crystalline W3VN4 on amorphous HfO2 with 2 O/nm² between them
functional: r2SCAN with HSE06 band edges
remark: a learned potential made the glass; doubtful
hole Schottky barrier: 3.816 eV